| crystal | space group | case | method | remark | electron effective mass [m₀] |
|---|---|---|---|---|---|
| SnHfGe₃SiN₈ | #6 | - | PBE | - | 0.29 |
| InGa2AlO6 | R3 | - | r2SCAN+rVV10 | - | 0.27 |
| ReMoNbS₆ | #8 | two-dimensional crystal, 2-layer slab | r2SCAN+D3(BJ) | - | 0.68 |
| SnCs₂BrCl₅ | #107 | - | LDA | - | 0.39 |
| ZrHfSnBaO₆ | #42 | - | r²SCAN | - | 0.81 |
| GaSc₄YN₆ | #65 | - | r²SCAN | - | 0.29 |
| ordered InSe₀.₅S₀.₅ | #160 | two-dimensional crystal, 2-layer slab | PBE+D3 | - | 0.19 |
| RbKAl2F8 | Cmmm | - | LDA | - | 0.51 |
| BiSb₅Se₃Te₆ | #8 | - | r²SCAN | doubtful: the gap is so narrow that the bands may be inverted | 0.09 |
| InAl₅P₃As₃ | #8 | - | PBEsol | doubtful | 0.32 |
| ordered PbS₀.₅Se₀.₂₅Te₀.₂₅ | #10 | - | PBE | doubtful | 0.14 |
| InSbSeTe₂ | #160 | two-dimensional crystal, 3-layer slab | revPBE+D3(BJ) | doubtful: the gap is so narrow that the bands may be inverted | 0.29 |